Calculated properties

monoclinic SrSiAs₂O₈ (100) (No. 12), d_slab = 3.9 Å / DFT (PBEsol) / surface energy per unit area 1.67 J m-2
alpha-cristobalite GeO2 (P41212), (101) surface, 4.1 Å film / optB86b-vdW (remark: doubtful: it includes the strain energy of another functional's geometry) / surface energy per unit area 0.42 J m-2